Calculated properties

With DFT-PBEsol, we obtain for Co4B3 in C2/c (-0.5% uniaxial deformation along [100]) a longest Co–X distance (X = first-shell neighbor) of 2.223 Å and a strain averaged over the two transverse directions of 0.185 %.